Computed values

[r2SCAN+rVV10] Cs2 O3 Sn2 [I4/mmm, No. 139], spin polarisation off: formation energy = -1.61 eV/atom
[r2SCAN+rVV10] Na1 P1 Ra1 [P63/mmc, No. 194]: formation energy = -0.84 eV/atom
[PBE] Hf4 Mo3 Pt1 [Im-3m, No. 229]: formation energy = -0.30 eV/atom
[r2SCAN] Ca1 Na1 Sb1 Te3 [R3c, No. 161]: formation energy = -0.95 eV/atom
[r2SCAN+rVV10] C2 I2 Se1 Y4 [P-3m1, No. 164]: formation energy = -1.30 eV/atom
[PBEsol] Ag3 Ca2 Mg14 [R-3m, No. 166]: formation energy = -0.14 eV/atom
[r2SCAN+rVV10] calcium diantimonide [P21/m, No. 11]: formation energy = -0.73 eV/atom
[r2SCAN+rVV10] chalcopyrite silver indium disulfide [I-42d, No. 122]: formation energy = -0.55 eV/atom
[PBE] Sn1 Tc2 Zr1 [Fm-3m, No. 225]: formation energy = -0.18 eV/atom
[r2SCAN] Hf1 Lu1 Re1 W3 [R3m, No. 160]: formation energy = -0.15 eV/atom
[r2SCAN] ThNi2H2 [P6/mmm]: formation energy = -0.39 eV/atom
[r2SCAN] NaPd3H4 [P-43m]: formation energy = -0.14 eV/atom